Simulation summary

At the RPA@PBEsol//r²SCAN+rVV10 level, AlMe2Cl on H-terminated Si(100)-(2×1) with one H per dimer atom (undissociated, 0.85 molecules/nm²) (remark: not checked against measurements; counts from the monomer, though the vapour can be largely dimers) shows an adsorption energy (negative if bound) of -0.46 eV. According to HSE06-D3//r²SCAN+rVV10, NO adsorbed on hydroxylated anatase TiO2(001), with 4.7 terminal OH per nm² (coverage 0.78 per nm², intact) (remark: not checked against measurements; the real surface's reconstruction is left out) has an adsorption energy (negative if bound) of -0.20 eV. According to HSE06-D3//r²SCAN+rVV10, HCl adsorbed on an amorphous SiO₂ surface carrying 4.1 F per nm² (undissociated, 0.69 molecules/nm²) (remark: not checked against measurements; one small patch, and a learned potential made the glass; the surface is metastable, as it has a lower form) has an adsorption energy (negative if bound) of -0.31 eV. At the HSE06-D3//r²SCAN+rVV10 level, TiCl₄ on aminated m-HfO₂(001) (3.8 bridging NH₂ and 3.8 bridging OH per nm²) (undissociated, 0.95 molecules/nm²) (remark: not checked against measurements; the surface is metastable, as it has a lower form) shows an adsorption energy (negative if bound) of -2.19 eV. According to RPBE//rev-vdW-DF2, SiH3CH3 adsorbed on Ru/Si-terminated CsCl-type RuSi(110) (remark: the same calculation in rev-vdW-DF2 missed its lab check) has an adsorption energy (negative if bound) of -0.89 eV and a formation energy (against CH4(g), SiH4(g) and H2(g)) of -0.56 eV. At the rev-vdW-DF2 level, SiH(CH₃)₃ adsorbed on the Ir (111) facet (remark: this method missed its lab check) shows an adsorption energy (negative if bound) of -0.43 eV and a formation energy (against CH4(g), SiH4(g) and H2(g)) of 0.25 eV. According to r²SCAN+rVV10//rev-vdW-DF2, CH2NH adsorbed on Pt(111) (remark: the same calculation in rev-vdW-DF2 missed its lab check) has an adsorption energy (negative if bound) of -1.91 eV and a formation energy (against CH4(g), NH3(g) and H2(g)) of 0.77 eV. At the ωB97M-V//r²SCAN+rVV10 level, AlCl₃(ads) on Si₀.₅Ge₀.₅(100)-(2×1)-Cl, with two Cl per dimer, one on each atom (undissociated, 0.82 molecules/nm²) (remark: not checked against measurements; one random arrangement of the alloy; counts from the monomer, though the vapour can be largely dimers) shows an adsorption energy (negative if bound) of -0.66 eV. According to RPBE//rev-vdW-DF2, Ti(CH3)2Cp2 adsorbed on Si-terminated C54-TiSi2(111) precovered with 8.8 Si per nm² (slab cell with a surface area of 1.82 nm²) (remark: the same calculation in rev-vdW-DF2 missed its lab check on clean surfaces; a pose with a barely broken bond is lower; an adsorbed state may be short-lived; the search may have missed a lower arrangement of the layer) has an adsorption energy (negative if bound) of 0.35 eV and a change in adsorption energy from the clean surface (positive if weaker) of -0.01 eV. According to optB88-vdW//rev-vdW-DF2, AlCpI2 adsorbed on Al-terminated γ-TiAl(110) (remark: the same calculation in rev-vdW-DF2 missed its lab check; some starts fell apart, so it may be short-lived) has an adsorption energy (negative if bound) of -1.94 eV and a formation energy (against Al(s), CH4(g), HI(g) and H2(g)) of 1.74 eV. At the r²SCAN+rVV10//rev-vdW-DF2 level, Si3H8 adsorbed on Si-terminated tetragonal MoSi2(112) precovered with 16.9 Si per nm² (1.24 nm² cell) (remark: the same calculation in rev-vdW-DF2 missed its lab check on clean surfaces; the surface itself rearranges; the layer rearranges into a lower form than its reference; the layer has a lower arrangement that the search missed) shows an adsorption energy (negative if bound) of -0.63 eV and a change in adsorption energy from the clean surface (positive if weaker) of -0.11 eV. At the ωB97M-V//r²SCAN+rVV10 level, NO on a clean germanium (100) surface, p(2×2) reconstruction with asymmetric (buckled) dimers (undissociated, 0.78 molecules/nm²) (remark: the same calculation in r2SCAN+rVV10 missed its lab check) shows an adsorption energy (negative if bound) of -0.26 eV. According to rev-vdW-DF2//r²SCAN+rVV10, MoCl5 adsorbed on hydroxylated wurtzite ZnO(10-10), with 3.0 terminal OH, 3.0 bridging OH and 3.0 H2O per nm² (coverage 0.75 per nm², intact) (remark: not checked against measurements; at best metastable, as a reacted form is lower in r2SCAN+rVV10; a bond of the surface opens) has an adsorption energy (negative if bound) of -2.34 eV. According to HSE06-D3//r²SCAN+rVV10, N₂O adsorbed on the clean α-Al₂O₃(0001) surface (undissociated, 0.73 molecules/nm²) has an adsorption energy (negative if bound) of -0.71 eV. According to rev-vdW-DF2//r²SCAN+rVV10, AsH₃/β-Ga₂O₃(010) (clean surface) (undissociated, 0.73 molecules/nm²) (remark: not checked against measurements; the surface is metastable, as it has a lower form; at best metastable, as a reacted form is lower in r2SCAN+rVV10) has an adsorption energy (negative if bound) of -0.87 eV. According to RPBE-D3//r²SCAN+rVV10, CF₂ on free-standing single-layer h-BN (undissociated, 0.74 molecules/nm²) (remark: not checked against measurements) has an adsorption energy (negative if bound) of -0.12 eV. According to ωB97M-V//r²SCAN+rVV10, CHF3 adsorbed on hydroxylated rutile SnO2(110), with 4.7 terminal OH and 4.7 bridging OH per nm² (coverage 0.78 per nm², intact) (remark: not checked against measurements; depends on the slab's thickness) has an adsorption energy (negative if bound) of -0.33 eV. According to r²SCAN+rVV10//rev-vdW-DF2, cyclopentadiene on the Mo(110) surface (remark: the same calculation in rev-vdW-DF2 missed its lab check) has an adsorption energy (negative if bound) of -2.81 eV and a formation energy (against CH4(g) and H2(g)) of 3.95 eV. At the RPA@PBEsol//r²SCAN+rVV10 level, AlMe3 adsorbed on the bare aluminum (111) surface (undissociated, 0.91 molecules/nm²) (remark: not checked against measurements; counts from the monomer, though the vapour can be largely dimers) shows an adsorption energy (negative if bound) of -0.31 eV. According to RPA@PBEsol//r²SCAN+rVV10, NH₂ on unpassivated, bare Cu(111) (undissociated, 1.14 molecules/nm²) has an adsorption energy (negative if bound) of -2.29 eV. At the rev-vdW-DF2 level, SiI₃N(CH₃)₂ adsorbed on the Si-terminated Mo₃Si(110) surface (remark: this method missed its lab check; an adsorbate has partly split) shows an adsorption energy (negative if bound) of -1.56 eV and a formation energy (against CH4(g), NH3(g), SiH4(g), HI(g) and H2(g)) of -2.22 eV. At the optB88-vdW//rev-vdW-DF2 level, cyclo[C(CH2CH3)CH2CH2CHCHCH] adsorbed on Ru(0001) (remark: the same calculation in rev-vdW-DF2 missed its lab check) shows an adsorption energy (negative if bound) of -2.34 eV and a formation energy (against CH4(g) and H2(g)) of 5.24 eV. According to HSE06-D3//r²SCAN+rVV10, H₂S adsorbate on a GaAs(100)-(2×2) slab ending in As dimers that each hold one H atom (undissociated, 0.78 molecules/nm²) (remark: not checked against measurements) has an adsorption energy (negative if bound) of -0.40 eV. According to optB88-vdW//rev-vdW-DF2, the RhI₃ adsorbate on the Al/Rh-terminated RhAl(110) facet (remark: the same calculation in rev-vdW-DF2 missed its lab check; some starts fell apart, so it may be short-lived) has an adsorption energy (negative if bound) of -6.05 eV and a formation energy (against Rh(s), HI(g) and H2(g)) of -5.16 eV.